DFT results

AgAlPt3O8 (R3m) (-1% biaxial strain in the (0001) plane) was studied in PBEsol, where its electron band mass equals 1.00 m_0.
Mg2SnGeO6 (R3) (+2% (11-20) biaxial strain, out-of-plane dimension fixed) was studied in PBE, where its electron band mass equals 0.30 m_0.
Within PBEsol, NaAgTe (P4/nmm) is found to have an electron band mass of 0.06 m_0.
monoclinic ZrO2 was studied in r2SCAN, where its electron band mass equals 1.47 m_0.
Within r²SCAN+rVV10, Sc2Ga2AlN5 (R3m) (lattice fixed to that of Sc2In2AlN5) is found to have an electron band mass of 0.36 m_0.
Within PBE+D3(BJ), MgCdZn2O4 (P3m1) (ε_biax = -0.75% in the (0001) plane) is found to have an electron band mass of 0.17 m_0.
TaNbO5 (Pm) was studied in PBE (remark: doubtful), where its electron band mass equals 0.55 m_0.
ZnSiO3 (Cm) (+2% (001) biaxial strain, out-of-plane dimension fixed) was studied in PBEsol, where its electron band mass equals 0.29 m_0.
Within rev-vdW-DF2, SnGeSe2 (Pmc21) (remark: doubtful: the k-points may have missed a band edge, or a crossing of bands) is found to have an electron band mass of 0.48 m_0.
Within LDA, 1T-HfS2 (P-3m1) (+2% uniaxial strain along [1-100]) is found to have an electron band mass of 0.52 m_0.
La2TaSbO8 (Cm) was studied in r2SCAN, where its electron band mass equals 1.45 m_0.
Na2Cu2TeO6 (C2/m) was studied in r²SCAN+rVV10 (remark: doubtful), where its electron band mass equals 5.44 m_0.